| Crystal | Space group | Case | Functional | Surface energy γ [J m⁻²] |
|---|---|---|---|---|
| Sr2ZrTiO6 (1 0 0) surface | I4/m, tetragonal | 11.1 Å thick film | SevenNet-0 (machine-learned potential) | 0.9 |